Simulation summary

Sr₂TaTiO₆ (Fm3̄m) by revPBE -> volume 13.1 Å^3/atom
LiBiO₃ (R3̄) by MACE-MPA-0 (machine-learned potential) -> volume 13.0 Å^3/atom